DFT results

We ran r²SCAN on Y4ScAl2 (space group R-3m) and found that its magnetic moment is 0.3 Bohr magnetons per atom.

When tetragonal Ba2RhAuGe (space group #129) is calculated with r²SCAN, the abs. cross section per particle volume (small sphere in water, 400–700 nm) is 31 μm²/μm³ and the abs. cross section per particle volume (small sphere in water, 700–1350 nm) is 8.8 μm²/μm³.

We ran r2SCAN+rVV10 on MgCdSe2 (space group Cm) and found that its mean net atomic charge of Mg from Bader analysis is 1.65 e, its mean net atomic charge of Cd from Bader analysis is 0.82 e and its mean net atomic charge of Se from Bader analysis is -1.24 e.

When rhombohedral Rh2PtCu (space group #160) is calculated with r²SCAN, the average Bader volume per Rh atom is 13.9 Å³, the average Bader volume per Pt atom is 15.8 Å³ and the average Bader volume per Cu atom is 11.1 Å³.

We ran r²SCAN on tetragonal NbRhPdAu (space group #119) and found that its bulk modulus is 226 GPa.

When tetragonal YAgAu (space group #129) is calculated with r²SCAN, the imaginary part of the dielectric constant due to interband transitions at 0.5 eV is 29, the imaginary part of the dielectric constant due to interband transitions at 0.75 eV is 11, the imaginary part of the dielectric constant due to interband transitions at 1 eV is 9.8, the imaginary part of the dielectric constant due to interband transitions at 1.25 eV is 14, the imaginary part of the dielectric constant due to interband transitions at 1.5 eV is 23 and the imaginary part of the dielectric constant due to interband transitions at 2 eV is 17.

When hexagonal Nb4SnC2Bi (space group #187) is calculated with r²SCAN, the spectral width of the hyperbolic regime is 0.00 eV and the mean interband ε″ (800–2500 nm) is 39.

When orthorhombic La2Ni2Ag (space group #65) is calculated with r²SCAN, the E_form is -0.3 eV per atom.

When Bi(SeO3)Cl (space group Pnma) is calculated with r²SCAN, the mean net atomic charge of Bi from Bader analysis is 2.03 e, the mean net atomic charge of Se from Bader analysis is 2.10 e, the mean net atomic charge of Cl from Bader analysis is -0.70 e and the mean net atomic charge of O from Bader analysis is -1.14 e.

When tetragonal Ca5Ag4Ge (space group #123) is calculated with r²SCAN, the mean net atomic charge of Ca from Bader analysis is 1.34 e, the mean net atomic charge of Ag from Bader analysis is -1.28 e and the mean net atomic charge of Ge from Bader analysis is -1.56 e.

When orthorhombic C8H6Br2O (space group #19) is calculated with r2SCAN+rVV10, the theoretical VBM–CBM gap is 3.3 eV.

We ran r²SCAN on tetragonal La2Au3InGa4 (space group #115) and found that its g(EF) is 0.36 per eV per atom.